When Ca₃NiP₄ (Immm) is calculated with r²SCAN, the elastic stiffness constant C11 is 118 GPa, the elastic stiffness constant C12 is 29.2 GPa, the elastic stiffness constant C13 is 36.4 GPa, the elastic stiffness constant C22 is 162 GPa, the elastic stiffness constant C23 is 48.6 GPa and the elastic stiffness constant C33 is 128 GPa.
When Li₃Mg₂TaO₆ (C2/m) is calculated with r²SCAN shifted to the HSE06 gap, the 589 nm index of refraction with vibration direction nearly normal to (001) is 1.84, the b-axis refractive index at 589 nm is 1.88 and the refractive index n at 3° from [100] (λ = 589 nm) is 1.89.
We ran r²SCAN+U on InWO4 (P21/c) and found that its elastic stiffness constant C11 is 278 GPa, its elastic stiffness constant C12 is 160 GPa, its elastic stiffness constant C13 is 145 GPa, its elastic stiffness constant C22 is 263 GPa, its elastic stiffness constant C23 is 185 GPa and its elastic stiffness constant C33 is 391 GPa.
When Zr₆CuZn₅ (Immm) is calculated with r²SCAN, the elastic stiffness constant C11 is 186 GPa, the elastic stiffness constant C12 is 100 GPa, the elastic stiffness constant C13 is 58.2 GPa, the elastic stiffness constant C22 is 144 GPa, the elastic stiffness constant C23 is 99.9 GPa and the elastic stiffness constant C33 is 188 GPa.
When TlIn₂GaF₆ (R3̄) is calculated with r²SCAN shifted to the HSE06 gap, the real part of the refractive index at 589 nm with the electric field perpendicular to c is 1.94 and the refractive index nc at 589 nm is 2.28.
When LaPdCd (P6̄2m) is calculated with r²SCAN, the imaginary dielectric function ε2 (interband only) at 0.5 eV is 94, the imaginary dielectric function ε2 (interband only) at 0.75 eV is 49, the imaginary dielectric function ε2 (interband only) at 1 eV is 29, the imaginary dielectric function ε2 (interband only) at 1.25 eV is 19, the imaginary dielectric function ε2 (interband only) at 1.5 eV is 19 and the imaginary dielectric function ε2 (interband only) at 2 eV is 14.
We ran r²SCAN on Rb₂PaU₃O₁₂ (R3̄m) and found that its mean Rb Bader volume is 33.3 Å^3, its mean Pa Bader volume is 15.9 Å^3, its mean U Bader volume is 14.7 Å^3 and its mean O Bader volume is 17.9 Å^3.
When NaPr₂(SO₄)₂F₃ (C2/c) is calculated with r²SCAN, the Pr 5d electron count per atom (filled states) is 1.0, the praseodymium 5d band centre (filled states only, valence band top at zero) is -3.67 eV, the S 3p electron count per atom (filled states) is 1.2, the sulfur 3p band centre (filled states only, valence band top at zero) is -6.04 eV, the O 2p electron count per atom (filled states) is 4.9 and the oxygen 2p band centre (filled states only, valence band top at zero) is -2.69 eV.
When Cs₄CeY₃S₈ (R3̄m) is calculated with r²SCAN+rVV10, the average QTAIM charge of Cs is 0.79 e, the average QTAIM charge of Ce is 1.88 e, the average QTAIM charge of Y is 2.04 e and the average QTAIM charge of S is -1.39 e.
We ran r²SCAN+rVV10 on C₄H₅BK₂O₇ (P2₁2₁2₁) and found that its minimum hydrogen–oxygen bond distance d_min is 1.00 Å, its minimum hydrogen–carbon bond distance d_min is 1.08 Å, its minimum carbon–oxygen bond distance d_min is 1.26 Å, its minimum boron–oxygen bond distance d_min is 1.37 Å and its minimum potassium–oxygen bond distance d_min is 2.67 Å.
We ran r²SCAN on BaNiZn₃ (Pm3̄m) and found that its imaginary dielectric function ε2 (interband only) at 3 eV is 11 and its imaginary dielectric function ε2 (interband only) at 5 eV is 7.1.
We ran r²SCAN+U shifted to the HSE06 gap on NiSnO₃ (R3̄) and found that its real part of the refractive index at 589 nm with the electric field perpendicular to c is 2.07 and its refractive index nc at 589 nm is 2.04.
When Ca2ZnIn5 (I4/mmm) is calculated with r²SCAN, the N_3d(EF) of Ca in states/(eV·Ca atom) is 0.48, the N_3d(EF) of Zn in states/(eV·Zn atom) is 0.008, the N_5s(EF) of In in states/(eV·In atom) is 0.066 and the N_5p(EF) of In in states/(eV·In atom) is 0.36.
When La2Rh4GeAs3 (P-4m2) is calculated with r²SCAN, the average QTAIM charge of La is 1.59 e, the average QTAIM charge of Rh is -0.56 e, the average QTAIM charge of Ge is 0.10 e and the average QTAIM charge of As is -0.35 e.
When KCeBr₃ (C2/m) is calculated with r²SCAN+U, the effective density of states at the valence band edge at room temperature is 1.7e+20 cm^-3 and the energy offset ΔE to the next same-spin valence band is 0.04 eV.
We ran r²SCAN+rVV10 on Cs3O (P63/mcm) and found that its minimum cesium–oxygen bond distance d_min is 2.84 Å.
When CaTi₄Te₈ (R3̄m) is calculated with r²SCAN+rVV10, the minimum titanium–tellurium bond distance d_min is 2.75 Å and the minimum calcium–tellurium bond distance d_min is 3.06 Å.
We ran r²SCAN on SrLaGe4 (I-4m2) and found that its mean Sr Bader volume is 19.8 Å^3, its mean La Bader volume is 24.6 Å^3 and its mean Ge Bader volume is 26.0 Å^3.
We ran r²SCAN+rVV10 on KMgPdCl₆ (C2) and found that its electron density-of-states effective mass is 14 m_e, its conduction band effective density of states Nc at room temperature is 1.3e+21 cm^-3, its CB1–CB2 separation within the CBM spin channel is 0.13 eV, its effective mass of a hole (m*h) is 11 m_e, its valence band DOS mass is 7.4 m_e and its effective density of states at the valence band edge at room temperature is 5e+20 cm^-3.
We ran r²SCAN+rVV10 on C₁₆H₁₃BBrNO₂ (P2₁) and found that its minimum carbon–hydrogen bond distance d_min is 1.08 Å, its nearest-neighbour C–C distance is 1.33 Å, its minimum carbon–nitrogen bond distance d_min is 1.34 Å, its minimum boron–oxygen bond distance d_min is 1.37 Å and its minimum carbon–bromine bond distance d_min is 1.90 Å.
We ran r²SCAN on La₃Ga₂Ge₄ (C2/m) and found that its mean La Bader volume is 23.7 Å^3, its mean Ga Bader volume is 21.5 Å^3 and its mean Ge Bader volume is 25.1 Å^3.
When SeOF₂ (Pca2₁) is calculated with r²SCAN+rVV10, the energy offset between the first and second valence bands is 0.34 eV.
We ran r²SCAN on Ti₅NbC₃ (C2/m) and found that its real part of the dielectric function at 633 nm is 6.0 and its imaginary part of the relative permittivity at 633 nm is 15.
We ran r²SCAN+U on Cs₂PuI₅Cl (Cm) and found that its energy above the convex hull is 27 meV/atom and its ρ is 4.68 g/cm3.
We ran r²SCAN on Y3AgZn3 (C2/m) and found that its N_4d(EF) of Y in states/(eV·Y atom) is 1.29, its N_4d(EF) of Ag in states/(eV·Ag atom) is 0.045 and its N_3d(EF) of Zn in states/(eV·Zn atom) is 0.012.
We ran r²SCAN on La₂Ni₃RhGa₄ (P4̄m2) and found that its Vzz(La) is -2.01 ×10²¹ V/m², its La quadrupolar asymmetry parameter ηQ is 0.30, its unsigned quadrupole coupling constant (QCC) of La is 10.0 MHz, its highest La NQR frequency is 2.13 MHz, its Vzz(Rh) is 4.71 ×10²¹ V/m² and its Rh quadrupolar asymmetry parameter ηQ is 0.00.
When MgZr₆Bi (Amm2) is calculated with r²SCAN, the hyperbolic bandwidth is 0.00 eV and the average interband ε₂ between 800 and 2500 nm is 52.
We ran r²SCAN+U on MgCrSF₅ (P1) and found that its elastic stiffness constant C44 is 7.3 GPa, its elastic stiffness constant C55 is 9.3 GPa, its elastic stiffness constant C66 is 5.6 GPa, its elastic stiffness constant C14 is 1.2 GPa, its elastic stiffness constant C15 is -6.4 GPa and its elastic stiffness constant C16 is -0.3 GPa.
We ran r²SCAN on Pt₆AuGa (P4/mmm) and found that its ħω_p is 5.63 eV, its Fermi-surface rms average of vF is 4.32 ×10⁵ m/s, its figure of merit ρ0λ is 7.28 ×10⁻¹⁶ Ω m², its min. plasma freq. is 5.42 eV, its largest intraband plasma frequency is 5.73 eV and its product of resistivity and electron mean free path along the most favourable axis is 7.14 ×10⁻¹⁶ Ω m².
We ran r²SCAN on Ta4Ir5Ga (Pmmm) and found that its average QTAIM charge of Ta is 1.37 e, its average QTAIM charge of Ir is -1.21 e and its average QTAIM charge of Ga is 0.57 e.
We ran r²SCAN+rVV10 on AuNb₂Se₆ (C2/m) and found that its volume-normalised absorption cross-section of a small spherical particle in water over 400–700 nm is 10 μm²/μm³ and its volume-normalised absorption cross-section of a small spherical particle in water over 700–1350 nm is 5.4 μm²/μm³.
We ran r²SCAN on Pb₂TeO₅ (C2/c) and found that its average QTAIM charge of Pb is 1.43 e, its average QTAIM charge of Te is 3.38 e and its average QTAIM charge of O is -1.25 e.